DFT results

1. In<sub>4</sub>ScY<sub>3</sub> in P4/mmm, neutral In monovacancy (V<sub>In</sub>) (8-fold site), 32-site supercell, all Δμ = 0 relative to the elemental phases: rMS-RPBEl (remark: doubtful: it includes the strain energy of another functional's geometry) defect formation enthalpy ΔH<sub>f</sub> 1.38 eV
2. Hf<sub>4</sub>SnC<sub>2</sub>Bi in P-6m2, neutral Bi on the Hf site (Bi<sub>Hf</sub>) (site 1 of 2), 32-site supercell, all Δμ = 0 relative to the elemental phases: rev-vdW-DF2 (remark: doubtful: it includes the strain energy of another functional's geometry) defect formation enthalpy ΔH<sub>f</sub> 4.80 eV
3. Sn<sub>8</sub>InCu<sub>4</sub>Au<sub>3</sub> in P3m1, neutral Sn monovacancy (V<sub>Sn</sub>) (site 4 of 8), 48-site supercell, all Δμ = 0 relative to the elemental phases: r2SCAN+D3(BJ)-ATM defect formation enthalpy ΔH<sub>f</sub> 1.57 eV
4. Ti<sub>2</sub>CuO<sub>5</sub> in C2/c, neutral Cu monovacancy (V<sub>Cu</sub>), 32-site supercell, all Δμ = 0 relative to the elemental phases: DFT-r2SCAN defect formation enthalpy ΔH<sub>f</sub> 2.83 eV
5. hcp Rb in P63/mmc, neutral Rb vacancy, 36-atom cell, from the pure elements: DFT (LDA) (remark: doubtful: it includes the strain energy of another functional's geometry) defect formation enthalpy ΔH<sub>f</sub> 0.81 eV [observed: Rb (Im-3m): vacancy formation energy = 0.27 eV]
6. SrCa2Au in P4mm, neutral Sr-on-Ca antisite (next to 4 Au, 8 Ca and 1 Sr), 32-atom cell, from the pure elements: DFT-r2SCAN (remark: doubtful: it includes the strain energy of another functional's geometry) defect formation enthalpy ΔH<sub>f</sub> 0.20 eV
7. Bi<sub>2</sub>MnSr in C2, neutral Mn monovacancy (V<sub>Mn</sub>) (site 1 of 2), 32-site supercell, all Δμ = 0 relative to the elemental phases: DFT-r2SCAN (remark: doubtful: it includes the strain energy of another functional's geometry) defect formation enthalpy ΔH<sub>f</sub> 0.75 eV
8. HfZr3N in Pm-3m, neutral Zr vacancy, 40-atom cell, from the pure elements: DFT-PBEsol (remark: doubtful) defect formation enthalpy ΔH<sub>f</sub> 4.02 eV
9. AuNi<sub>4</sub>Y<sub>2</sub>As<sub>3</sub> in P-4m2, neutral Ni monovacancy (V<sub>Ni</sub>) (site 2 of 3), 30-site supercell, all Δμ = 0 relative to the elemental phases: DFT-PBEsol defect formation enthalpy ΔH<sub>f</sub> 0.83 eV
10. Sr2Rh4BiSb3 in C222, neutral Sr vacancy, 30-atom cell, from the pure elements: DFT-HSE06 (remark: doubtful: it includes the strain energy of another functional's geometry) defect formation enthalpy ΔH<sub>f</sub> 3.58 eV
11. Au<sub>2</sub>CaGe<sub>2</sub> in I4/mmm, neutral H interstitial (H<sub>i</sub>), 25-site supercell, all Δμ = 0 relative to the elemental phases: DFT-PBEsol defect formation enthalpy ΔH<sub>f</sub> 0.57 eV
12. Y<sub>4</sub>AsTe<sub>3</sub> in Cmmm, neutral N interstitial (N<sub>i</sub>), 32-site supercell, all Δμ = 0 relative to the elemental phases: r2SCAN+D3(BJ)-ATM+SOC (remark: doubtful: it includes the strain energy of another functional's geometry) defect formation enthalpy ΔH<sub>f</sub> -1.44 eV
13. AgPd<sub>3</sub>Ca<sub>2</sub>Sb<sub>4</sub> in P-4m2, neutral Ca monovacancy (V<sub>Ca</sub>), 30-site supercell, all Δμ = 0 relative to the elemental phases: r2SCAN+SOC (remark: doubtful: it includes the strain energy of another functional's geometry) defect formation enthalpy ΔH<sub>f</sub> 3.37 eV
14. In<sub>2</sub>Mg<sub>3</sub>Ca<sub>3</sub> in P-62m, neutral In monovacancy (V<sub>In</sub>), 24-site supercell, all Δμ = 0 relative to the elemental phases: MS0 (remark: doubtful: it includes the strain energy of another functional's geometry) defect formation enthalpy ΔH<sub>f</sub> 1.29 eV
15. B1 cadmium oxide, neutral Cd monovacancy (V<sub>Cd</sub>), O-rich case, periodic cell with 32 atoms: DFT-PBEsol defect formation enthalpy ΔH<sub>f</sub> 1.72 eV
16. NbFr<sub>2</sub>F<sub>6</sub> in P-3m1, neutral Fr interstitial (Fr<sub>i</sub>), 27-site supercell, all Δμ = 0 relative to the elemental phases: rMS-RPBEl (remark: doubtful: it includes the strain energy of another functional's geometry) defect formation enthalpy ΔH<sub>f</sub> 3.75 eV